[PET-MAD-S 1.6+D3(BJ) (machine-learned potential)] MgAgGaSe3 (Cm): enthalpy of formation = -0.8 eV/atom
[DFT-r2SCAN] monoclinic Fe₄MnNi₂Pt (Cm), (010) slab, film 6.8 angstroms in thickness: WF = 4.1 eV
[mBEEF] orthorhombic CdSe₃Te₂Zn₄ (Imm2), (010) slab, film 8.4 angstroms in thickness: E_vac − E_CBM = 3.8 eV
[HSEsol] TiV3C2P2 (P3m1), (11-20) surface, 4.6 Å film: electronic DOS in a window of about ±0.2 eV centered on the Fermi energy = 0.363 states/eV per atom
[DFT-PBEsol] monoclinic AcLaS₄ (Cm): shear sound speed (polycrystalline) = 2.148 km/s, elastic Debye temperature θD = 242.2 K
[DFT-r2SCAN] monoclinic OSc₃Zr (Cm), neutral vacant Zr site (VZr) (12-fold site), 30-atom supercell: average outward displacement of the defect's nearest neighbors = 0.047 Å, largest displacement magnitude among host-lattice atoms = 0.110 Å
[DFT-HSE06] NbCrSi (P-62m): electronic DOS in a window of about ±0.2 eV centered on the Fermi energy = 0.353 states/eV per atom
[DFT-r2SCAN] NbFeB4 (P6/mmm), Ni substituting for Fe, 1 in 4 (remark: doubtful: a missing or small moment may come from starting with too little spin, or none): ΔE_sub = -0.1 eV
[r2SCAN+SOC] monoclinic NbSi₄Ti (C2/m) (remark: doubtful: it includes the strain energy of another functional's geometry): enthalpy of formation = -0.5 eV/atom
[DFT-HSE06] Tl5Br4I (I4/mmm), (110) surface, 13.3 Å film: E_vac − E_CBM = 2.5 eV
[DFT-r2SCAN] orthorhombic Al₅Pd₆ (Immm), (001) slab, film 19.3 angstroms in thickness: surface energy per unit area = 1.4 J m⁻²
[DFT-PBEsol] orthorhombic AgS₃ScSn (Cmcm): shear sound speed (polycrystalline) = 2.190 km/s, elastic Debye temperature θD = 261.5 K